{"formula": "amorphous 1:2:1 indium-gallium-zinc oxide", "case": "O atom (bonded to 1 In and 2 Ga; 3.30 Å from the defect) at an O vacancy holding one H (charge +1; as H on metal; the missing O was bonded to 1 In and 2 Ga; nearest metals Ga at 1.7 Å, In at 2.7 Å, Ga at 2.9 Å, Ga at 3.0 Å and Zn at 3.1 Å)", "xc": "DFT-r2SCAN", "remark": "not checked against measurements; a learned potential made the glass; without the cell's charged background, about 0.2 eV higher per unit of positive charge; with the core hole its sign may differ", "initial-state ΔBE(O 1s) vs. the O mean in the defect-free film [eV]": 0.10, "initial-state O 1s core-level binding energy shift relative to the same atom in the defect-free structure [eV]": 0.19}